DFT results

[r2SCAN] Ba2LaSi2O2N2F5 [I-4, tetragonal]: enthalpy of formation = -3.13 eV per atom
[PBEsol] ScHfN2 [P4/mmm, tetragonal], (110) surface: WF = 2.25 eV
[r2SCAN+rVV10] Sr8B7O2N11S4 [C2]: net magnetic moment μ = 0.00 μB per atom
[PBEsol] CoCu12 [Im-3, cubic]: incompressibility = 159 GPa
[G₀W₀@r2SCAN] langasite-type Sr3Al3TaSi2O14: calculated QP gap at the G0W0 level = 7.57 eV
[r2SCAN+rVV10] Li3MgBeAl7Sb4Te8 [P1, triclinic]: calculated bandgap energy = 1.73 eV
[r2SCAN] KVTeO6 [P-31c, trigonal]: enthalpy of formation = -1.83 eV per atom
[HSE06] SrLaZnNbO6 [P21, monoclinic]: calculated minimum vertical gap between the valence and conduction bands = 5.17 eV, volumetric mass density = 6.24 g/cm^3, energy above the lowest-energy combination of other phases = 8 meV per atom
[a search for surface states (r2SCAN)] GaAlTe3 [Cm, monoclinic] (remark: may differ on a face or cut of like energy): calculated energy range of the band gap covered by surface states = 0.00 eV, calculated extent of occupied surface states into the band gap = 0.00 eV, calculated extent of unoccupied surface states into the band gap = 0.00 eV
[revTPSS] Ta2W2Pt [P4/nmm, tetragonal]: enthalpy of formation = -0.27 eV per atom
[r2SCAN] HfZnGa2 [I4/mmm]: enthalpy of formation = -0.35 eV per atom
[evGW0 from r2SCAN] ordered Sn0.125Ge0.75Si0.125 [I-42m, tetragonal]: minimum vertical QP gap in eigenvalue-only self-consistent GW with fixed W (evGW0) = 0.78 eV
[r2SCAN+U+rVV10] Cr11O15Cl3 [R-3]: cell volume per atom = 10.9 A^3/atom
[r2SCAN] ZrMnZn4 [F-43m, cubic], (100) surface: WF = 4.25 eV
[r2SCAN+rVV10] Bi2ZnCl4 [R-3c, rhombohedral]: modulus of rigidity = 7 GPa, tensile modulus = 18 GPa
[r2SCAN+rVV10] Rb2Ba5F12 [R-3m, rhombohedral]: modulus of rigidity = 19 GPa, tensile modulus = 51 GPa